Au2ScLuBa2Te6 [C2/m] by HISS+SOC -> calculated minimum direct energy gap 1.219 eV, hole eff. mass (directional harmonic avg.) 0.244 mₑ
GaSe2 [P1], +2.4% uniaxial strain along [100], other dimensions held by r2SCAN -> electron effective mass 0.25 mₑ
ordered Hf0.5Ti0.5Rh3 [P4/mmm], biaxially strained by -2.4% in the (001) plane by r2SCAN -> out-of-plane strain ε⊥ for the (001) orientation 2.536 %
Pt2VSSe5 [P3m1], AFM, alternating (0001) planes by rVV10 -> average volume per atom 21 Å³/atom
Nb2PtSe6 [C2/m], under an applied pressure of 3 GPa by r²SCAN+D3(BJ) -> first-shell Nb bond distance (max.) 2.717 Å, ΔV/V -6.052 %
rutile-type ruthenium dioxide, +4.5% shear, axes [100] and [001] by TPSS -> density of states N(E) averaged over approximately EF ± 0.2 eV 0.542 states/eV per atom
Y2S2Se [Immm], at the lattice parameters of Bi2S2Se by PBEsol -> compression modulus 36 GPa
CoNiK2H6 [P-3m1] by rev-vdW-DF2+SOC -> net magnetization 0.1 μB per atom